Computed values

crystal, space group, system, theory, remark, result, experiment
ordered Hf0.5Ti0.5GeO4, "I-4m2, no. 119", -, DFT (PBE), -, heat of formation -2.38 eV per atom, -
NbWS4, P-6m2, "neutral S vacancy (next to 3 Nb), 24-atom cell, from the pure elements", PBE+D3(BJ), -, defect formation enthalpy ΔH_f 2.84 eV, -
In, "R-3m, no. 166", "(10-11) surface plane, 14.4 Å slab", DFT (PBE), -, work function φ 3.84 eV, "In (I4/mmm): work function = 4.09 eV (polycrystal, photoelectric effect)"
NaGeI3, "P21/m, no. 11", "ultrathin sheet, thickness 1 layer", PBE+D3(BJ), -, CBM depth below vacuum 3.17 eV, -
Ga3N2As, "Imm2, no. 44", "(100) surface plane, 6.9 Å slab", DFT (PBEsol), -, IP 5.28 eV, -
ScZr2C3, "I4/mmm, no. 139", "neutral Sc vacancy (V_{Sc}), 30-atom supercell", DFT-LDA, -, density of states N(E) averaged over approximately E_F ± 0.4 eV 0.365 states/eV per atom, -
TbLaTe6, Amm2, "sheet, 2 layers", PBE+D3(BJ), "not the ground state; doubtful: the cells may be in different spin or electronic states, so their differences needn't come from the stated change", density of states N(E) averaged over approximately E_F ± 0.2 eV 0.800 states/eV per atom; spin polarization near E_F -66.23 %, -
ordered TiNCl0.5Br0.5, "Pmm2, no. 25", "ultrathin sheet, thickness 1 layer", DFT-LDA, doubtful: it includes the strain energy of another functional's geometry, heat of formation -1.99 eV per atom, -
W5Mo2, Fmmm, "(100) surface, 7.9 Å film", r2SCAN meta-GGA, -, work function φ 4.19 eV, -
Ti2TaNbB8, Pmmm, -, DFT (PBEsol), -, heat of formation -0.96 eV per atom, -
1T-TiSSe, "P3m1, no. 156", -, PW91, -, density of states N(E) averaged over approximately E_F ± 0.2 eV 0.227 states/eV per atom; average v_F 3.499 10⁵ m/s, -
hexagonal Gd2O3, "P-3m1, no. 164", "(0001) surface plane, 11.7 Å slab", r2SCAN meta-GGA, -, IP 6.14 eV, -
LaAl2Ge2, P-3m1, "neutral La vacancy, under -1.5% of biaxial strain in the (0001) plane, 45-atom cell", DFT (PBEsol), -, average nearest-neighbor outward relaxation at the defect site -0.093 angstrom; largest atomic shift in the host crystal 0.101 angstrom, -
W3Se4S2, -, ultrathin sheet, DFT (PBE), -, IP 5.26 eV, -
YPaO4, "I41/amd, no. 141", -, r²SCAN0, -, calculated largest energy gap near the Fermi level 5.644 eV; calculated HOMO-LUMO gap 5.644 eV, -
KYF4, "R-3m, no. 166", "(11-20) surface plane, 7.9 Å slab", rev-vdW-DF2, -, calculated lowest direct bandgap 6.112 eV, -
Ti2CN, "R-3m, no. 166", "neutral N on the C site (N_{C}), 28-atom supercell, referenced to the pure elements", DFT (PBE), -, defect formation enthalpy ΔH_f -1.68 eV, -
PbCdS2, "Pmn21, no. 31", "(100) surface plane, 7.7 Å slab", DFT-LDA, doubtful: it includes the strain energy of another functional's geometry, E_surf 0.44 J m-2, -
MgZn3O4, Amm2, -, MACE-MPA-0 (machine-learned potential), -, volume per atom 12.9 Å^3/atom, -
Ba2TiRuO6, "P4/mmm, no. 123", -, DFT-LDA, -, C33 384.1 GPa; C44 116.9 GPa, -
CdF2, -, ultrathin sheet, HSE06 hybrid DFT, -, calculated largest energy gap near the Fermi level 5.909 eV; calculated HOMO-LUMO gap 5.909 eV, -
Zn2SSe, P3m1, "(11-20) surface, 3.9 Å film", DFT (PBEsol), -, calculated lowest direct bandgap 2.953 eV, -
Ge2N2O, "Cm, no. 8", "neutral N vacancy (V_{N}), 30-atom supercell", PBE0, doubtful, calculated largest energy gap near the Fermi level 1.811 eV, -
CaCuP, "P63/mmc, no. 194", "S on the P site (S_{P}), 1 out of 8", PET-OMAD-S (machine-learned potential), -, ΔE_sub -0.55 eV, -